Calculated properties

Task: estimate the PET-OMAD-S+D3(BJ) (machine-learned potential) result for KCaBrI2 [P21/m] (remark: doubtful: it relaxed to a cell whose proportions differ from the given one's by over 8%).
Answer: volume 36 Å³ per atom

Task: estimate the PET-OMAD-S (machine-learned potential) result for cadmium zinc sulfide (Cd$_{4}$ZnS$_{5}$) [Imm2, No. 44].
Answer: volume 24 Å³ per atom

Q: What does HSE06 give for Sc5SiSe3S [Cm]?
A: The volume is 20 Å³ per atom.

Q: What does PET-OMAD-S (machine-learned potential) give for aluminum boride (AlB$_{2}$) [P6/mmm, No. 191]?
A: The volume is 8 Å³ per atom.

Q: What does PET-OMat-S (machine-learned potential) give for HfTaNb4B8 [C2/m]?
A: The volume is 11 Å³ per atom.

Q: What does r2SCAN give for Y4ON [F222]?
A: The volume is 21 Å³ per atom.

Task: estimate the HSE06 result for tungsten aluminum indium oxide (W$_{2}$AlInO$_{8}$) [Cm, No. 8].
Answer: volume 11 Å³ per atom

Q: What does MACE-MPA-0 (machine-learned potential) give for the Ca-Hg-Sn compound CaHgSn [P6$_{3}$mc, No. 186]?
A: The volume is 27 Å³ per atom.

Task: estimate the HISS result for Ba2SrAlO [P4/mmm].
Answer: volume 31 Å³ per atom

Task: estimate the r2SCAN result for the Ni-Zn-Al compound NiZnAl$_{4}$ [I4$_{1}$/amd, No. 141].
Answer: volume 16 Å³ per atom

Q: What does PBEsol give for Ag4 Hg2 S1 Se3 Sn2 Te4 [Cm, No. 8]?
A: The volume is 30 Å³ per atom.

Q: What does MACE-MPA-0 (machine-learned potential) give for As1 Co4 Ga2 Nb4 Sb1 [I$\bar{4}$, No. 82]?
A: The volume is 16 Å³ per atom.